Simulation summary

formula; symmetry; system; functional; remark; result
bare W(110); -; Ru atom (bonded to 6 C, and to 3 W of the surface) of intact adsorbed RuCp2, coverage 0.88 per nm²; PBEsol ΔSCF on r2SCAN+rVV10 geometries; "its lab check passed, but had no case like this; partly dissociated, with a bond stretched by over 18%; its calibration, in a metal, may not carry over; less sure for a transition metal in a compound"; binding energy of the Ru 3d5/2 photoemission line (zero at the Fermi level, calibrated using one measured line) 279.95 eV
InGaZnO4; P2/m; complex of a silicon atom occupying a gallium lattice site and an oxygen-site vacancy (Si_Ga–V_O), Ga and Zn ordered in rows, charge +1, C1 but nearly Cs symmetry, local vibrational mode: the 4th highest of 4, mostly of atoms other than the defect's Si; r²SCAN; its lab check passed, but had no case like this; "harmonic vibrational wavenumber 814 cm-1; harmonic vibrational frequency with silicon-30 substituted for the defect's silicon-28 atom 812 cm-1"
hydrogenated amorphous silicon carbide (SiC:H) with 42% H (modelled as Si40C44H60); -; one H2O molecule; transition-state theory on r2SCAN on r2SCAN+rVV10 geometries; "not checked against measurements; the glass is a bond-switching model; uncertain by an order of magnitude or more; a real film may be far more permeable; in some cells a lower path may be missing, or what the saddle joins is unconfirmed, or the barrier is only a lower bound for its path"; "log10 permeability in mol/(m s Pa) at 200 °C (dilute-gas limit, median of 5 cells) -29.0; log10 permeability in mol/(m s Pa) at 400 °C (dilute-gas limit, median of 5 cells) -25.0"
Ge_2Si≡Ge• near SiO2 on relaxed Si0.25Ge0.75(001); -; 0.5 Å into the Si0.25Ge0.75 from interface 2, total charge +1, reaction: Ge-H + H in a bond of the channel → bare Ge + H2; HISS + transition-state theory with a kT/h prefactor; "one path at one site in one model; the reactants have a lower arrangement; the same calculation in HSE06 missed its lab check"; "base-10 logarithm of the zero-point-corrected forward rate in s⁻¹ at 125 °C -0.1; base-10 logarithm of the zero-point-corrected forward rate in s⁻¹ at 400 °C 5.5"
c-BN; -; interstitial chromium atom (Cr_i), using elemental reference phases for the atomic chemical potentials; HSE; "a lower state may be missing; a hybrid suits this metal reservoir poorly; not checked against measurements"; "defect formation energy E^f for a mid-gap Fermi level 13.30 eV; equilibrium charge state for a mid-gap Fermi level 1 e; defect formation energy of the +3 charge state for E_F at the valence band edge 8.84 eV; defect formation energy of the +2 charge state for E_F at the valence band edge 8.95 eV; defect formation energy of the +1 charge state for E_F at the valence band edge 10.41 eV; defect formation energy of the 0 charge state for E_F at the valence band edge 13.40 eV"
HF2⁻-induced splitting of the Si–N bond of the water-solvated silicon nitride cluster Si(NHSiH3)2(OH)-NHSiH3; -; 3 extra explicit H2O, [etchant] = 1 M, associative pathway; ωB97M-V/C-PCM//B3LYP-D4; "this method missed its lab check; the change with temperature is unreliable; ωB97M-V's Si-N barriers are far below those from measured etch rates"; log10 k (Eyring, per bond, k in s⁻¹, 80 °C, 1 M etchant) 2.2
B substituting for one Ta atom at a depth of 0.8 Å in Si-terminated TaSi2(10-12); -; B shifts off the site during geometry optimization; r2SCAN+rVV10 on rescaled rev-vdW-DF2 geometries; "the same calculation in rev-vdW-DF2 missed its lab check on pure metals; a host atom moved far off its site; metastable, as the impurity lies lower away from the site"; E_subst for B replacing Ta, with μ(B) = E(BH3, gas) − (3/2)E(H2, gas) and μ(Ta) = E(solid Ta) per atom 2.41 eV
N on O's site in amorphous In-Ga-Zn oxide (In:Ga:Zn = 2:2:1); -; at an O site originally bonded to Ga at 1.89 Å, In at 2.08 Å, In at 2.09 Å; DD-PBE0; "a learned potential made the glass; not checked against measurements, and a related check on crystals missed; one site in one model"; "(−1/+1) defect level below the bottom of the conduction band 0.99 eV; (−1/+1) defect level above the top of the valence band 2.58 eV"
Cu2O(100) with 5.6 bridging OH/nm² (model of native copper oxide); -; "reaction O-H* + MoCl5 → O-MoCl4* + HCl at a full inhibitor layer of bis(dimethylamino)dimethylsilane (bound by SiMe2(NMe2)2 + H* → SiC4H12N* + C2H7N; 1.4 per nm²), 1.43 nm² supercell, gas pressure 10 Pa"; transition-state theory on rev-vdW-DF2//r2SCAN+rVV10; "not checked against measurements; an unconfirmed saddle; with estimated vibrations"; "log10 of net reaction events per site per second at 250 °C, disregarding competing reactions 4.1; log10 of net reaction events per site per second at 400 °C, disregarding competing reactions 4.1; log10 of net reaction events per site per second at 550 °C, disregarding competing reactions 4.0"
aqueous cleavage of the B-N bond of B(NH2)(OH)-NHB(NH2)2 (a cluster model of boron nitride) by HF with H3O⁺; -; 3 more waters included explicitly, 1 mol dm⁻³ etchant with its components already associated, proceeds associatively; PBE0-D3(BJ)/SMD//B3LYP-D4; this method missed its lab check; "free energy of the pre-reaction complex with respect to the isolated reactants at 25 °C -24.3 kJ/mol; first transition-state free energy referenced to the reactants at infinite separation (boron–fluorine bond formation, 25 °C) -11.5 kJ/mol; G_rel of the 1st intermediate (adduct, T = 25 °C, referenced to separated reactants) -69.5 kJ/mol; TS2 free energy vs. free reactants (3 H transfers, 25 °C) -29.8 kJ/mol; ΔG(IM2) relative to isolated reactants (adduct, T = 25 °C) -82.3 kJ/mol; ΔG_PC relative to isolated reactants (T = 25 °C) -100.5 kJ/mol"
P-doped Si3Ge (P-4m2, 2.08% of Si sites substituted, 7.5×10²⁰ cm⁻³); -; ordered alloy, periodic array of neutral dopants, site beside 4 Si, at the undoped r2SCAN lattice, site symmetry -42m, no spin-orbit coupling; TASK on r2SCAN geometries; "not checked against measurements; another form is close in energy, and other methods may prefer it"; "energy of the conduction valley at 0.33 of the way from Γ to Z relative to the band edge (undoped host) 0.254 eV; change on doping in the energy of the conduction valley at 0.33 of the way from Γ to Z relative to the band edge -0.024 eV"
polar orthorhombic (Pca21) Hf0.25Zr0.75O2 with Sr on 3.12% of the cation sites and compensating vacancies on 1.56% of the O sites; -; stress-free, one quasi-random Zr24Hf7SrO63 cell; LDA; not checked against measurements; "lattice parameter a 5.216 Å; lattice constant b 5.012 Å; unit-cell dimension along the c axis 5.046 Å"
gas-phase dissociative electron attachment e⁻ + Mo(O)EtCl → Mo(O)Et⁻ + Cl; -; -; B2GP-PLYP-D3(BJ)//ωB97X-D3(BJ); "not checked against measurements; a ground state's spin is unsure; spin-contaminated"; thermochemical threshold E_th(0 K) 3.85 eV
bare Mo(110) slab; -; "reaction [C5HF6O2]* + Mo(CO)6 → [C5HF6O2]Mo(CO)5* + CO at a full inhibitor layer of hexafluoroacetylacetone (enol) (bound by Hhfac → C5HO2F6* + ½ H2; 2.6 per nm²), cell footprint 1.54 nm²"; r2SCAN+rVV10; an unconfirmed saddle; "d(Mo–O) of the reacting pair at the TS 2.83 Å; d(Mo–C) of the reacting pair at the TS 2.99 Å"
gas-phase reaction Hf(OMe)3(OiPr) → Hf(OH)(OMe)3 + propene; -; -; ωB97M(2)//PBE0-D3(BJ); not checked against measurements; one-step enthalpic barrier at 298 K 266.0 kJ/mol
Cr(111)/wz-Al0.75Sc0.25N(0001)/Cr(111) heterostructure under short-circuit conditions; -; monodomain layer 8 cation planes thick, lower-fraction cation ordered into zigzag chains, abrupt junctions, bcc Cr strained to be commensurate with the layer; r2SCAN+rVV10; not checked against measurements; "minor principal strain imposed on the electrode to fit the film (positive in tension) -7.1 %; upper principal value of the electrode's lattice-mismatch strain when fitted to the film (positive if stretched) -6.5 %"
a rearranged form of bare β-Ga2O3(010), after adsorbing 15.3 HCl per nm²; -; 1.37 nm² cell; r2SCAN+rVV10; a rebuilt layer, which a real surface needn't reach; "vacuum-referenced VBM of the slab's upper half -7.82 eV; E_CBM − E_vac for the slab's top half -3.83 eV"
clean RuAl(110); -; "C atom (bonded to 3 H and N; one of 2 alike) of intact adsorbed SiMe3(NMe2), coverage 1.00 × 10¹⁴ cm⁻²"; r2SCAN ΔSCF on r2SCAN+rVV10 geometries; not checked against measurements; "C 1s core-level shift vs. C bound to 3 H and N in gas-phase DMATMS after adding the work function of the adsorbate-free surface -0.72 eV; initial-state C 1s CLS (ref.: C bonded to 3 H and N in gas-phase DMATMS, work function Φ of the adsorbate-free surface added) 1.46 eV; electronic relaxation component of the C 1s core-electron binding energy (CEBE) shift from C coordinated by 3 H and one N in gas-phase N,N-dimethyltrimethylsilylamine, corrected by adding the adsorbate-free substrate's work function -2.18 eV"
hydroxylated wurtzite ZnO(10-10), with 3.0 terminal OH, 3.0 bridging OH and 3.0 H2O per nm²; -; "surface Zn atom (bonded to 4 O; 2.6 Å below the surface's top heavy atom; one of 8 alike)"; r2SCAN ΔSCF on r2SCAN+rVV10 geometries; -; "Zn 2p3/2 BE shift from the substrate signal 0.24 eV; initial-state contribution to the Zn 2p3/2 core-level shift relative to the substrate peak 0.07 eV; final-state (screening) contribution to the Zn 2p3/2 binding energy shift from the substrate line 0.17 eV"
F-43m 3C-SiC with 0.926% Sb occupancy of the C site (4.5×10²⁰ cm⁻³); -; periodic dopants in charge state q = 0, undoped lattice parameters from r2SCAN, w/o SOC; LAK on r2SCAN geometries; not checked against measurements; "doping-induced energy shift of the bottom level of the split CB edge manifold -0.229 eV; spectral weight carried by the lowest level arising from the conduction-band-edge splitting 32 %; dopant-induced shift of the second-lowest CBM sublevel 0.007 eV; spectral weight (split conduction band edge, 2nd-lowest level) 66 %"
Si adatom on Rh(111) precovered with 9.9 Si atoms per nm²; -; 1.01 nm² of surface per periodic cell; RPBE//rev-vdW-DF2; the same calculation in rev-vdW-DF2 missed its lab check on clean surfaces; "ΔE_form (ref. SiH4(g) and H2(g)) -0.34 eV; E_ads − E_ads(clean surface), positive if weaker 0.71 eV"
gaseous n-C3F7OCF=CF2; -; name: perfluoro(propyl vinyl ether); r2SCAN-D4//ωB97X-D3(BJ); -; adiabatic ionization energy 9.10 eV
Co(tmeda)Cl2/SiH3CH3 thermal ALD of CoSi2 on Si-terminated CoSi2(111); -; doses: 10 Pa for 2 s then 100 Pa for 10 s, with 5 s purges, tmeda: tetramethylethylenediamine; a mean-field microkinetic model on rev-vdW-DF2 (worse than guessing on published processes); "this model missed its lab check; growth from the precursor alone may be false; the precursor already loosens a ligand as it lands; the model has no sink for the precursor's carbon, so any that stays limits growth; some by-products' volatility is assumed; saturation is unsure, as dense layers rebuild the surface; no growth of CoSi2, with solid C favoured; that may be false, as this functional puts deposition too far uphill; not yet steady"; "net Co GPC at 100 °C 0.0064 atoms/nm²; net Si GPC at 100 °C 0.015 atoms/nm²"
Ti-substituted Pca2₁ Hf0.5Zr0.5O2, 6.25% of cation sites; -; (001) film, +2% biaxial strain, Hf15Zr15Ti2O64 SQS cell, single domain, axis 1 = long axis, axis 3 ∥ P (fluorite reference); r²SCAN; not checked against measurements; "elastic modulus C44 80 GPa; elastic modulus C55 41 GPa; elastic modulus C66 89 GPa"